With r2SCAN, we obtain for LiNiAs (F-43m, No. 216) a density of states within about 0.2 eV of the Fermi level of 0.560 states/eV per atom, a mean Fermi velocity of 6.637 10⁵ m/s, a shear modulus (Hill average) of 33.89 GPa, a Young's modulus (Hill average) of 90.99 GPa, an elastic constant C11 of 137.9 GPa and an elastic constant C12 of 75.55 GPa. With r2SCAN, we obtain for Ni2LuMgP2 (P-3m1, No. 164) a density of states within about 0.2 eV of the Fermi level of 0.362 states/eV per atom, a shear modulus (Hill average) of 49.14 GPa, a Young's modulus (Hill average) of 128.9 GPa, an elastic constant C11 of 261.3 GPa, an elastic constant C12 of 121.2 GPa and an elastic constant C13 of 62.98 GPa. With r2SCAN, we obtain for AuIr2Zr (P4/mmm, No. 123) (-2% uniaxial strain parallel to [001]) a density of states within about 0.2 eV of the Fermi level of 0.706 states/eV per atom, a mean Fermi velocity of 3.617 10⁵ m/s, an energy relative to the unstrained cell of 4.725 meV/atom and a uniaxial stress, positive in tension of -4.867 GPa. Calculations on MnFePt4Ga2 (P4/mmm) with PBEsol+SOC yield a density of states within about 0.2 eV of the Fermi level of 0.658 states/eV per atom, a largest spin moment on one atom of 3.581 μB and a largest orbital moment on one atom, in size of 0.052 μB. With PBEsol, we obtain for CuCN2 (R-3m, No. 166) a density of states within about 0.2 eV of the Fermi level of 0.489 states/eV per atom and a mean Fermi velocity of 3.885 10⁵ m/s. Calculations on Nb2MoRu4Ag (P4/mmm) with LDA (VWN) yield a density of states within about 0.2 eV of the Fermi level of 0.822 states/eV per atom. With PBEsol, we obtain for Fe4MoV5 (P4/mmm, No. 123) a density of states within about 0.2 eV of the Fermi level of 1.111 states/eV per atom, a largest spin moment on one atom of 0.897 μB, a magnetocrystalline anisotropy (positive for an easy axis) of -0.005 meV/atom, a magnetocrystalline anisotropy per volume (positive for an easy axis) of -0.062 MJ/m³, an orbital moment of the most magnetic element of 0.015 μB and a shear modulus (Hill average) of 77.74 GPa. With LDA, we obtain for Zn2MgBa (R3m, No. 160) (+2% uniaxial strain parallel to [0001]) a density of states within about 0.2 eV of the Fermi level of 0.718 states/eV per atom, a mean Fermi velocity of 4.099 10⁵ m/s, an energy relative to the unstrained cell of 1.160 meV/atom and a uniaxial stress, positive in tension of 0.815 GPa. With HSE06, we obtain for GaTa2Ge (P63/mmc, No. 194) a density of states within about 0.2 eV of the Fermi level of 0.453 states/eV per atom. With LDA, we obtain for Fe6InSi (R-3m) (remark: doubtful: the result may owe much to the strain of another method's geometry) a density of states within about 0.2 eV of the Fermi level of 0.948 states/eV per atom and a spin polarisation near the Fermi level of -36.59 %. With rSCAN, we obtain for Pd3IrY2 (R-3m, No. 166) a density of states within about 0.2 eV of the Fermi level of 0.724 states/eV per atom. With MS-PBEl, we obtain for UNaS4 (R-3m, No. 166) a density of states within about 0.2 eV of the Fermi level of 0.765 states/eV per atom. With HSE06, we obtain for SnGeTe3 (P-31m, No. 162) (-3% biaxial strain in (0001), no Poisson relaxation) a density of states within about 0.2 eV of the Fermi level of 0.245 states/eV per atom. With N12, we obtain for A7 P (R-3m, No. 166) (-0.5% uniaxial strain parallel to [1-100]) a density of states within about 0.2 eV of the Fermi level of 0.157 states/eV per atom and a mean Fermi velocity of 6.335 10⁵ m/s. With r2SCAN+rVV10, we obtain for AlIr2Ca2 (Immm, No. 71) a density of states within about 0.2 eV of the Fermi level of 0.399 states/eV per atom. With LDA, we obtain for Na2LiNiH6 (Fm-3m) (at 3 GPa) a density of states within about 0.2 eV of the Fermi level of 0.253 states/eV per atom.